When LiGeVO$_5$ (P2$_1$/m, no. 11) is calculated with r2SCAN, the effective electron mass in the b direction is 2.2 mₑ, the out-of-plane (⊥ ab) electron effective mass m* is 9.6 mₑ and the electron effective mass along the a axis is 23 mₑ.